[HSE06] monoclinic HfO2 [P21/c], W_i center, charge -3, spin 1/2, about C1 symmetry, nucleus: W with 4 O at 2.09 to 2.23 Å and 6 Hf at 2.57 to 2.75 Å, part of the defect and with the most spin (remark: transition-metal guests' couplings missed their lab check; this charge is never the stable one; the orbital term is left out, and may be large; the isotropic part lacks core polarization; in a test radical the isotropic part was over 25% off the all-electron value): b(¹⁸³W) (hyperfine tensor with A∥ = a + 2b) = 23.8 MHz
[PBEsol on HSE06 geometries] GaN, W_i center, charge +3, spin 1/2, about Cs symmetry, nucleus: W with 5 N at 1.97 to 2.49 Å and 1 Ga at 2.40 Å, part of the defect and with the most spin (remark: transition-metal guests' couplings missed their lab check; the orbital term is left out, and may be large; the isotropic part lacks core polarization): b(¹⁸³W) (hyperfine tensor with A∥ = a + 2b) = -28.5 MHz